DFT results

1. Fe5Al2 (R-3m): SevenNet-0 (machine-learned potential) bulk modulus 141 GPa
2. RuNi2Cu2Al5 (P4mm): DFT-r2SCAN bulk modulus 165 GPa